Calculated properties

V5P3N (P63/mcm, hexagonal); r2SCAN+rVV10; DOS near EF (about ±0.4 eV): 0.777 states/eV per atom
SrAg6Zn6 (C2/m, monoclinic), neutral Ag(i), supercell of 26 atoms; r2SCAN+SOC; DOS near EF (about ±0.4 eV): 0.294 states/eV per atom